Calculated properties

With r2SCAN with spin–orbit coupling, we obtain for hexagonal LuPdIn in P$\bar{6}$2m (remark: not checked against measurements) a Fermi surface area summed over both spins of 19.5 Å⁻², a mean Fermi velocity of 5.25 ×10⁵ m/s and a density of states at the Fermi level of 0.665 states/(eV atom). With r2SCAN with HSE06 band edges, we obtain for an interstitial Cl atom (Cl$_{\mathrm{i}}$) in cubic perovskite strontium titanium trioxide (with the pure elements as reservoirs) (remark: a lower state may be missing; the guest may have taken a host atom's site; not checked against measurements) a formation energy with Fermi level in mid gap of 3.84 eV and a most stable charge with Fermi level in mid gap of 1 e. With r2SCAN on r2SCAN+rVV10 geometries, we obtain for a surface Ga atom (bonded to 3 O, and to Cl of the adsorbate; 1.1 Å below the adsorbate-free surface's top heavy atom) beside reacted SiCl4 (split into Cl3Si (on O and Zn) and Cl (on Ga)) on bare, unpassivated amorphous InGaZnO$_{4}$ (coverage 0.86 per nm²) (remark: one small patch, and a learned potential made the glass; other products may be lower) a Bader charge of Ga (ground state) of 1.83 e and a Bader charge of Ga (with the core hole, counting its charge) of 2.20 e. With harmonic transition-state theory on r2SCAN+rVV10//rev-vdW-DF2, we obtain for decomposition of adsorbed CH$_{2}$C to adsorbed CH$_{2}$ and adsorbed atomic carbon on Co/Si-terminated CoSi(100) (remark: the same calculation in rev-vdW-DF2 missed its lab check on barriers; the surface itself rearranges; the slab's lower magnetic state isn't used) a log10 of the backward rate constant in s⁻¹ (300 °C, per site at unit coverages) of 5.8. With r2SCAN+rVV10, we obtain for a C atom (in C12H33HfN4; bonded to 3 H and N; one of 4 alike) of reacted Hf(NEtMe)4 (turned into C12H33HfN4 (with H from the slab, on O)) on a-Al$_{2}$O$_{3}$ with OH coverage of 7.2 nm⁻² (coverage 0.45 per nm²) (remark: one small patch, and a learned potential made the glass; the surface is metastable, as it has a lower form; other products may be lower) a shortest bond length C-H of 1.09 Å, a longest bond length C-H of 1.10 Å, a bond length C-N of 1.45 Å and a height above the adsorbate-free surface's top heavy atom of 1.1 Å. With HSE06-D3(BJ)//r2SCAN+rVV10, we obtain for the etch step (*N)SiF3 + PF5(g) → *N(PF4) + SiF4(g) (PF5 breaking the last Si-N back bond; once the site has reacted with 2 HF; the site also has a dative bond) on β-phase Si$_{3}$N$_{4}$(0001) with mixed surface termination, 6.0 NH$_{2}$ plus 6.0 NH per nm² (1.50 nm² cell) (remark: r2SCAN+rVV10 missed its lab check on barriers; a higher saddle may lie on the way; other bonds change too; the reference surface relaxed to a lower form) an activation barrier (from the adsorbed state) of 1.71 eV, a transition-state energy (relative to the separated reactants) of 1.44 eV and an overall barrier (largest rise from any state to a later one, desorption included) of 1.71 eV. Calculations on heavily doped Ge (Fd-3m) with In substituting for 1.56% of the host atoms (6.8×10²⁰ cm⁻³) (periodic array of neutral dopants, at the undoped r2SCAN lattice, no spin-orbit coupling, conduction band edge taken at L) with DFT (r2SCAN) (remark: not checked against measurements) yield a dopant scattering potential for holes (rms matrix element times cell volume, between states 0.55 Å⁻¹ apart and 0.38 eV from the band edge) of 93 eV Å³. Calculations on monoclinic HfO$_{2}$, space group P21/c, doped with scandium (6.25% of cation sites) and containing 1.56% compensating oxygen vacancies (clamped to the polar phase's (001) plane at +1% biaxial strain, in its own lowest orientation, one quasi-random Hf30Sc2O63 cell) with r2SCAN+rVV10 yield a mean Bader charge of Sc of 2.11 e, a mean Bader charge of Hf of 2.72 e and a mean Bader charge of O of -1.36 e. With HSE06-D3(BJ)//r2SCAN+rVV10, we obtain for the reaction O-H* + HfCp(NMe2)3 → O-Hf(C5H5)(NMe2)2* + HNMe2 (HfCp(NMe2)3 = (cyclopentadienyl)tris(dimethylamido)hafnium) at a full inhibitor layer of butylphosphonic acid (bound by BuPO3H2 + OH* → PC4H10O3* + H2O; 3.3 per nm²), less one molecule per cell, on amorphous HfO2 with 6.7 OH per nm² (1.19 nm² cell) (remark: not checked against measurements; from a constrained structure, not a true saddle; one patch of a glass that a learned potential made) a transition-state energy (relative to the separated reactants) of -1.09 eV, an activation barrier (from the adsorbed state) of 0.22 eV and a shift of the transition-state energy by the inhibitor (inhibited less uninhibited surface, each at its best site) of 0.66 eV. Calculations on a neutral Ti atom interacting with a neutral Bi atom in vacuum (lowest electronic state found, relative to the separate atoms) with scalar-relativistic Hartree-Fock (remark: not checked against measurements; lacks spin-orbit coupling, which matters here) yield an interaction energy (1.1 Å apart) of 141.6 eV, an interaction energy (1.2 Å apart) of 97.67 eV, an interaction energy (1.3 Å apart) of 67.35 eV, an interaction energy (1.4 Å apart) of 46.81 eV, an interaction energy (1.5 Å apart) of 32.75 eV and an interaction energy (1.6 Å apart) of 22.71 eV. Calculations on a native Al interstitial (Al$_{\mathrm{i}}$) in cubic rhodium aluminide in Pm$\bar{3}$m with r2SCAN + dilute-defect thermodynamics (remark: not checked against measurements; a host atom left its site as it relaxed; may not be converged with the cell's size) yield an effective formation energy at low temperature (stoichiometric crystal) of 8.21 eV. Calculations on Mo segregant at the Σ11 (113)[1$\bar{1}$0] STGB in fcc Rh (one solute atom per 0.84 nm²) with RPBE (remark: the same calculation in r2SCAN missed its lab check) yield a segregation energy from a substitutional site in bulk Rh (negative if bound) (most stable site) of -0.01 eV. With r2SCAN ΔSCF on r2SCAN+rVV10 geometries, we obtain for a C atom (bonded to H, 2 C and Ru; one of 5 alike) of intact adsorbed RuCpEt(CO)2 on bare (110)-oriented molybdenum surface (coverage 0.89 per nm²) (remark: not checked against measurements) a core-level C 1s binding-energy shift (relative to C bonded to H, 2 C and Ru in gaseous RuCpEt(CO)2, after adding the adsorbate-free surface's work function) of -1.40 eV, an initial-state part of the C 1s shift (relative to C bonded to H, 2 C and Ru in gaseous RuCpEt(CO)2, after adding the adsorbate-free surface's work function) of 0.76 eV and a final-state (screening) part of the C 1s shift (relative to C bonded to H, 2 C and Ru in gaseous RuCpEt(CO)2, after adding the adsorbate-free surface's work function) of -2.16 eV. With HSE06 on r2SCAN+rVV10 geometries, we obtain for antipolar Pbca-HfO$_{2}$ with 3.12% of the host cations replaced by gadolinium and 3.12% by tantalum (stress-free, one quasi-random Hf30GdTaO64 cell) (remark: not checked against measurements) an energy relative to the polar Pca21 phase of -13.3 meV per formula unit. Calculations on H interstitial in an amorphous Ga-Zn mixed oxide (Ga:Zn = 1:5 by moles of metal) (mean over samples) with HSE06 (relaxed in HSE06) (remark: a learned potential made the glass; not checked against measurements; the RPA puts such levels lower in energy; some of its traps are shallow in r2SCAN, and may ionise in a larger cell) yield a transition level below conduction band (+1/-1, between each charge's most stable site) of -0.43 eV. With r2SCAN+rVV10//rev-vdW-DF2, we obtain for C$_{2}$H$_{4}$ adsorption on Ni-terminated δ-Ni$_{2}$Si(100), axes ordered b < a < c (remark: the same calculation in rev-vdW-DF2 missed its lab check) an adsorption energy (negative if bound) of -1.53 eV and a formation energy (against CH4(g) and H2(g)) of 1.09 eV.